Calculated properties

Crystal & Symmetry & Functional & Bulk elastic modulus [GPa] \\
\hline
C20H24Mo2N2O8 & P-1, #2 & r2SCAN+rVV10 & 14 \\